At the r²SCAN level, CaGaLiN2 (P2_1/c) shows a F_vib(50 K) of 68 meV atom⁻¹, a F_vib(100 K) of 67 meV atom⁻¹, a F_vib(200 K) of 60 meV atom⁻¹, a F_vib(298 K) of 46 meV atom⁻¹, a F_vib(600 K) of -33 meV atom⁻¹ and a F_vib(1000 K) of -193 meV atom⁻¹.
According to r2SCAN+rVV10, defect chalcopyrite CdGa2Se4 (I-4) has a F_vib(50 K) of 27 meV atom⁻¹, a F_vib(100 K) of 22 meV atom⁻¹, a F_vib(200 K) of 0.0 meV atom⁻¹, a F_vib(298 K) of -34 meV atom⁻¹, a F_vib(600 K) of -180 meV atom⁻¹ and a F_vib(1000 K) of -434 meV atom⁻¹.
At the r²SCAN level, NiRuSe4 (P2_1/c) shows a F_vib(50 K) of 34 meV atom⁻¹, a F_vib(100 K) of 31 meV atom⁻¹, a F_vib(200 K) of 15 meV atom⁻¹, a F_vib(298 K) of -11 meV atom⁻¹, a F_vib(600 K) of -135 meV atom⁻¹ and a F_vib(1000 K) of -358 meV atom⁻¹.
At the r2SCAN+U level, NaBaCe2(CO3)4F (P63/mmc) shows a F_vib(50 K) of 95 meV atom⁻¹, a F_vib(100 K) of 93 meV atom⁻¹, a F_vib(200 K) of 81 meV atom⁻¹, a F_vib(298 K) of 63 meV atom⁻¹, a F_vib(600 K) of -23 meV atom⁻¹ and a F_vib(1000 K) of -189 meV atom⁻¹.